Crystal & Space group & Theory & Result \\
\hline
tetragonal Y2Rh2Au & P4/mbm, #127 & r2SCAN meta-GGA & mean Bader charge (Y) 1.69 e; mean Bader charge (Rh) -1.20 e; mean Bader charge (Au) -0.99 e \\
Ti8RhPd3 & P4/mmm & r2SCAN meta-GGA & energy of formation -0.5 eV/atom \\
triclinic C6H6N4O8 & P-1, #2 & r2SCAN+rVV10 shifted to the HSE06 gap & refractive index at long wavelengths 1.71; electronic permittivity 2.91; refractive index at 589 nm 1.73; birefringence at long wavelengths 0.135; birefringence at 589 nm 0.144; Abbe number 39 \\
tetragonal MgRh4Zn8 & I4/mmm, #139 & r2SCAN meta-GGA & resistivity times mean free path along worst axis 18.1 ×10⁻¹⁶ Ω m² \\
tetragonal ZrTi4 & I4/m, #87 & r2SCAN meta-GGA & states at the Fermi level per eV per atom of its element (Zr 4d) 0.85; states at the Fermi level per eV per atom of its element (Ti 3d) 1.07 \\
monoclinic Yb2CuGe6 & C2/m, #12 & r2SCAN meta-GGA & resistivity times mean free path along worst axis 39.8 ×10⁻¹⁶ Ω m² \\
rhombohedral AlMo4S8 & R3m, #160 & r2SCAN meta-GGA & electrons per atom (filled shells, Al 3p) 1.6; electrons per atom (filled shells, Mo 4d) 5.1; band centre from the valence band top (filled shells, Mo 4d) -2.89 eV; electrons per atom (filled shells, S 3p) 4.4; band centre from the valence band top (filled shells, S 3p) -3.73 eV \\
tetragonal Zr2Ni2Sn & P4/mbm, #127 & r2SCAN meta-GGA & nearest neighbours (Ni–Ni) 2.50 Å; nearest neighbours (Zr–Ni) 2.67 Å; nearest neighbours (Ni–Sn) 2.80 Å \\